orthorhombic Ta11Cr (space group Cmmm, #65) by N12 -> mean atomic volume 17.2 Å^3/atom
B2 MoW (space group Pm-3m, #221) by HSE06 -> mean atomic volume 15.6 Å^3/atom